[isotropic Eliashberg theory in PBEsol] Mo2Si (space group I4/mcm): isotropic Eliashberg T_c = 4.8 K
[r2SCAN+rVV10] Ag4HfTe4 (space group I-42m): magnetic moment per atom = 0.00 μB/atom
[r²SCAN] Ga4As2O9 (space group Pbam): LTC in the direction of easiest heat flow at 300 K from the phonon Boltzmann equation at the r2SCAN level = 6.11 W/(m·K)
[r²SCAN] CuNb2Si2 (space group Immm): line resistivity at 8 nm linewidth and 300 K (square cross-section, r2SCAN with any spin-orbit coupling correction) = 32.0 micro-ohm cm, Drude relaxation time at 300 K (r2SCAN, with any spin-orbit correction) = 11.4 fs, phonon contribution to the resistivity at 77 K from Ziman's formula with the r2SCAN functional and any spin-orbit coupling (SOC) correction = 2.87 micro-ohm cm, Drude plasma frequency from r2SCAN, SOC-corrected where applicable = 4.28 eV, temperature coefficient of the phonon-limited resistivity at 300 K = 0.385 % per K, resistivity along the most resistive direction divided by that along the least resistive (r²SCAN, any spin-orbit correction included) = 1.57
[r²SCAN] WHoC2 (space group Pnma), (001)-oriented surface: electron work function = 4.50 eV
[r²SCAN] Ga2Pd5Ge (space group Pbam): hyperbolic bandwidth = 0.00 eV, chroma = 6, CIELAB lightness = 79, CIE a* = 1, CIE 1976 colour parameter b* = 6, lowest plasma energy ħω_p over all polarisations = 3.77 eV
[r²SCAN] Ti2HfN (space group Cmmm): cell volume per atom = 14.8 Å³/atom
[r2SCAN+rVV10] olivine-type Mg2GeS4: bulk modulus B_0 = 60 GPa
[HSE] SnHgCu2Se3S (space group Cm): calculated band gap = 0.47 eV
[G0W0@r2SCAN, with spin-orbit coupling where it matters, at 300 K] InZnAgSe3 (space group I-42d), start: r²SCAN, carriers: electrons: DOS mass of electrons m_de from G0W0 quasiparticle bands = 0.11 mₑ
[r²SCAN] Lu2(CN2)3 (space group R-3c): high-frequency dielectric constant = 3.63, lowest optical phonon frequency ω_opt(Γ) = 52 cm⁻¹, maximum zone-center phonon frequency with LO-TO splitting = 2273 cm⁻¹
[r2SCAN+rVV10] GdTlK2I6 (space group P2_1/c): cell volume per atom = 42.4 Å³/atom